GGA-PBEsol gives a V_{N}[0] center in In2 Mg6 N1 [P4/mmm, No. 123] (supercell size: 36 atoms) a DOS near EF (about ±0.4 eV) of 0.357 states/eV per atom.
OFR2 predicts that a Ba_{Rb} center in rubidium copper trifluoride (RbCuF₃) [Cmmm, No. 65] (1 out of 6) has a DOS near EF (about ±0.4 eV) of 0.366 states/eV per atom.